We ran HSE on a neutral Sn vacancy (next to 2 Ge and 2 Si) in ordered Si0.5Ge0.3Sn0.2 in Imm2, No. 44 (calculated in a cell of 30 atoms) and found that its calculated gap between filled and empty levels is 0.000 eV. We ran OFR2 on TiNb4C4 in I4/m, No. 87 (remark: doubtful: it includes the strain energy of another functional's geometry) and found that its formation energy is -0.77 eV per atom. When ScAlTe3 in R-3 is calculated with GGA-PBEsol, the formation energy is -0.75 eV per atom. When a (110)-oriented surface of NiAu2 in I4/mmm, No. 139 (film 6.0 angstroms in thickness) is calculated with r²SCAN, the work function is 5.26 eV. When Hg-site In in HgAt2 in P4_2/nmc, No. 137 (sublattice concentration 1/8) is calculated with r2SCAN+D3(BJ), the substitution energy is -0.14 eV. When a (11-20)-oriented surface of Sc4IrCoNi2 in R-3m, No. 166 (film 8.9 angstroms in thickness) is calculated with BLYP, the work function is 2.96 eV. We ran GGA-PBEsol on Pt-site Au (next to 8 Pt and 4 V) in TiVPt6 in P4/mmm, No. 123 (sublattice concentration 1/24) and found that its substitution energy is 0.86 eV. We ran MACE-MPA-0 (machine-learned potential) on Sc3ZnN in Cmcm, No. 63 and found that its shear modulus (Hill average) is 52.43 GPa, its Young's modulus (Hill average) is 130.4 GPa, its Poisson's ratio (Hill average) is 0.243, its longitudinal speed of sound in a polycrystal is 6.112 km/s, its transverse speed of sound in a polycrystal is 3.561 km/s and its elastic Debye temperature is 455.5 K. We ran HSE on Au substituting for Cd (site 2 of 3) in ScCd3InO6 in R3m (1 in 12) (remark: doubtful: a hybrid seldom loses a moment, so this one has probably kept a false state from its start) and found that its calculated widest gap near the Fermi level is 1.065 eV, its calculated gap between filled and empty levels is 0.000 eV, its net spin moment of the cell is 0.000 μB and its largest spin moment on one atom is 0.000 μB. When a neutral Al-on-Ag antisite (site 1 of 3) in LaAg6Al6 in C2/m (26-atom cell, from the pure elements) is calculated with HSE (remark: doubtful: it includes the strain energy of another functional's geometry), the formation energy is 0.10 eV. When a (11-20)-oriented surface of ZrMo2SiC4 in P3m1, No. 156 (film 8.5 angstroms in thickness) is calculated with GGA-PBEsol, the surface energy is 2.17 J/m². When the (100) surface of Ca2AlF8 in C2/m (4.4 Å film) is calculated with LDA, the calculated band gap is 0.00 eV. We ran WC on a (010)-oriented surface of Ba4TeI4 in C2/m, No. 12 (film 9.7 angstroms in thickness) and found that its density of states within about 0.2 eV of the Fermi level is 0.545 states/eV per atom. When an atomically thin sheet of vanadium oxydifluoride (VOF2) in Imm2, No. 44 (1L) is calculated with rev-vdW-DF2, the ionization potential is 6.72 eV. We ran optPBE-vdW on a (0001)-oriented surface of CmCl3 in P6_3/m, No. 176 (film 8.2 angstroms in thickness) and found that its net magnetic moment is 1.75 μB per atom. When Cs2AgAuBr3Cl3 in Fmm2, No. 42 is calculated with r²SCAN, the mean distance from Br to its nearest neighbour is 2.503 Å. When Au substituting for Zn in LaPt2Zn2 in I4/mmm (1 in 10) is calculated with vdW-DF3-opt1, the density of states within about 0.4 eV of the Fermi level is 0.454 states/eV per atom. When a (001) film of InVO4 (about 7 Å thick, with S for the outermost O) is calculated with GGA-PBEsol, the net magnetic moment is 0.11 μB per atom. We ran r²SCAN on Hf substituting for Ta in Ta2Nb2Ru in I4/mmm (1 in 10) and found that its substitution energy is -0.19 eV. We ran GGA-PBEsol on a (10-10)-oriented surface of Hf3PdNi2Al3 in P-62m, No. 189 (film 18.0 angstroms in thickness) and found that its density of states within about 0.2 eV of the Fermi level is 0.535 states/eV per atom. When a (001)-oriented surface of Sc2InN3 in Pmmn, No. 59 (film 9.6 angstroms in thickness) is calculated with r2SCAN+D3(BJ)+SOC, the ionization potential is 4.54 eV. When a neutral Te-on-Sb antisite in Ag2SnSbTe4 in P2/m, No. 10 (calculated in a cell of 32 atoms) is calculated with MS0, the density of states within about 0.4 eV of the Fermi level is 0.331 states/eV per atom. We ran HSE on Na2BaMgP2O8 in P-3, No. 147 and found that its calculated widest gap near the Fermi level is 7.092 eV and its calculated gap between filled and empty levels is 7.092 eV. We ran HSE on I substituting for S (site 2 of 2) in BaLaMn2S5 in P4/mmm (1 in 20) (remark: not the ground state) and found that its spin polarisation near the Fermi level is 99.61 %, its net spin moment of the cell is 37 μB and its largest spin moment on one atom is 4.318 μB. We ran r²SCAN on a (110) film of TaRh2Al (about 10 Å thick) and found that its work function is 4.67 eV. When the (110) surface of TaFe in Pm-3m (6.4 Å film) is calculated with HISS, the net magnetic moment is 0.48 μB per atom. We ran GGA-PBEsol on Ta2NbVN4 in P-6m2 (remark: without LO-TO splitting) and found that its highest zone-center phonon frequency is 634 cm⁻¹. When a (11-20)-oriented surface of La3Bi2Te in P-3m1, No. 164 (film 4.6 angstroms in thickness) is calculated with GGA-PBEsol, the surface energy is 0.84 J/m². When α-TiAu is calculated with PBEsol+DMFT, the largest lasting moment of a d shell in the paramagnet is 0.099 μB and the largest instantaneous moment of a d shell is 1.657 μB. We ran WC on a (11-20)-oriented surface of KBaSb in P6_3/mmc, No. 194 (film 6.0 angstroms in thickness) and found that its ionization potential is 2.35 eV. We ran LDA on ZrSn2S5Se in Cm, No. 8 (remark: doubtful) and found that its mean electron effective mass is 1.03 electron masses. We ran AM05 on Zr5InPb3 in P6_3/mcm, No. 193 and found that its density of states within about 0.4 eV of the Fermi level is 0.704 states/eV per atom.